* C14H19BF2O3 [P-1]: r2SCAN+rVV10 volume per atom 8.0 Å³ per atom